cubic double perovskite Ba2GdRuO6 by r²SCAN => electrons per atom (filled shells, Ba 5p) 5.9, band centre from the valence band top (filled shells, Ba 5p) -11.51 eV, electrons per atom (filled shells, Gd 5d) 1.4, band centre from the valence band top (filled shells, Gd 5d) -3.21 eV, electrons per atom (filled shells, Gd 4f) 7.1, band centre from the valence band top (filled shells, Gd 4f) -2.55 eV